Task: estimate the DFT-r2SCAN result for Hf₄Ni₃Au (space group Amm2, #38).
Answer: net magnetic moment μ 0.0 μB/atom

Q: What does DFT-r2SCAN give for Al₂CrO₄ (space group Imma, #74)?
A: The net magnetic moment μ is 0.0 μB/atom.

Q: What does r²SCAN+U give for ZnFe₃O₂(PO₄)₂ (space group C2, #5)?
A: The net magnetic moment μ is 0.0 μB/atom.

Task: estimate the DFT-r2SCAN result for CaNiSi₅ (space group P4mm, #99).
Answer: net magnetic moment μ 0.0 μB/atom

Q: What does DFT-PBE give for Rb₂ZrTe₃ (space group Cmcm, #63)?
A: The net magnetic moment μ is 0.0 μB/atom.

Q: What does DFT-r2SCAN give for ilmenite lithium metaniobate?
A: The net magnetic moment μ is 0.0 μB/atom.

Task: estimate the DFT-r2SCAN result for Sr2Ca5N10 (space group C2/m).
Answer: net magnetic moment μ 0.0 μB/atom

Task: estimate the DFT-r2SCAN result for Be₃O(CN₂)₂ (space group I4̄m2, #119).
Answer: net magnetic moment μ 0.0 μB/atom